Calculated properties

| crystal | space group | functional | compression modulus [GPa] |
|---|---|---|---|
| TiLiB | Cmcm, orthorhombic | PET-OMAD-S (machine-learned potential) | 61 |
| Pd3B2 | R-3c, rhombohedral | PET-OMAD-S (machine-learned potential) | 213 |